Calculated properties

ThIrAl (P-62m) / r²SCAN / reflectance at a wavelength of 450 nm 48 % / reflectance at a wavelength of 550 nm 49 % / reflectance at a wavelength of 633 nm 52 % / reflectance at a wavelength of 650 nm 52 %
Ca3Ni2As3 (Cmcm) / r²SCAN / reflectance at a wavelength of 450 nm 30 % / reflectance at a wavelength of 550 nm 30 % / reflectance at a wavelength of 633 nm 31 % / reflectance at a wavelength of 650 nm 34 %
Co2MoAl (P4/mmm) / r²SCAN / reflectance at a wavelength of 450 nm 54 % / reflectance at a wavelength of 550 nm 53 % / reflectance at a wavelength of 633 nm 56 % / reflectance at a wavelength of 650 nm 56 %
Ca5Cu2Zn (I4/mcm) / r²SCAN / reflectance at a wavelength of 450 nm 67 % / reflectance at a wavelength of 550 nm 71 % / reflectance at a wavelength of 633 nm 72 % / reflectance at a wavelength of 650 nm 72 %
Zr2RuPd (P4/mmm) / r²SCAN / reflectance at a wavelength of 450 nm 42 % / reflectance at a wavelength of 550 nm 47 % / reflectance at a wavelength of 633 nm 54 % / reflectance at a wavelength of 650 nm 54 %
Rb2InSb2 (C2/m) / r²SCAN+rVV10 / reflectance at a wavelength of 450 nm 39 % / reflectance at a wavelength of 550 nm 34 % / reflectance at a wavelength of 633 nm 34 % / reflectance at a wavelength of 650 nm 34 %
CaV2B6 (Immm) / r²SCAN / reflectance at a wavelength of 450 nm 45 % / reflectance at a wavelength of 550 nm 47 % / reflectance at a wavelength of 633 nm 52 % / reflectance at a wavelength of 650 nm 53 %
LaCuZnIn (F-43m) / r²SCAN / reflectance at a wavelength of 450 nm 47 % / reflectance at a wavelength of 550 nm 60 % / reflectance at a wavelength of 633 nm 68 % / reflectance at a wavelength of 650 nm 68 %
NaNi(CO3)2 (R-3) / r²SCAN+U / reflectance at a wavelength of 450 nm 8 % / reflectance at a wavelength of 550 nm 5 % / reflectance at a wavelength of 633 nm 6 % / reflectance at a wavelength of 650 nm 6 %
TiWMn2 (P4/mmm) / r²SCAN / reflectance at a wavelength of 450 nm 60 % / reflectance at a wavelength of 550 nm 62 % / reflectance at a wavelength of 633 nm 63 % / reflectance at a wavelength of 650 nm 62 %
Ba2IrAuC (P4/mmm) / r²SCAN / reflectance at a wavelength of 450 nm 29 % / reflectance at a wavelength of 550 nm 42 % / reflectance at a wavelength of 633 nm 46 % / reflectance at a wavelength of 650 nm 46 %
SrRh3B2 (P6/mmm) / r²SCAN / reflectance at a wavelength of 450 nm 38 % / reflectance at a wavelength of 550 nm 48 % / reflectance at a wavelength of 633 nm 52 % / reflectance at a wavelength of 650 nm 53 %
TiMoB2 (Pmc21) / r²SCAN / reflectance at a wavelength of 450 nm 47 % / reflectance at a wavelength of 550 nm 52 % / reflectance at a wavelength of 633 nm 56 % / reflectance at a wavelength of 650 nm 56 %
Mg3AgZn2 (Cmmm) / r²SCAN / reflectance at a wavelength of 450 nm 83 % / reflectance at a wavelength of 550 nm 84 % / reflectance at a wavelength of 633 nm 87 % / reflectance at a wavelength of 650 nm 87 %
ZrCr2 (I4_1/amd) / r²SCAN / reflectance at a wavelength of 450 nm 52 % / reflectance at a wavelength of 550 nm 56 % / reflectance at a wavelength of 633 nm 57 % / reflectance at a wavelength of 650 nm 56 %
Y2IrPt3Al4 (P-4m2) / r²SCAN / reflectance at a wavelength of 450 nm 49 % / reflectance at a wavelength of 550 nm 54 % / reflectance at a wavelength of 633 nm 57 % / reflectance at a wavelength of 650 nm 57 %